Computed values

## periclase (MgO), substitutional vanadium impurity at the Mg site, charge +2, spin 1/2, about D4h symmetry, nucleus: Mg with 6 O at 2.06 to 2.13 Å, 3.01 Å from the atom with the most spin, mean of 4 alike
hybrid DFT (HSE06) results
²⁵Mg quadrupolar coupling constant CQ: -1.59 MHz
quadrupolar asymmetry parameter ηQ: 0.43
integrated spin magnetization in the atom's Voronoi volume: 0.002 electrons
PAW-sphere s spin population of the atom: 0.001 electrons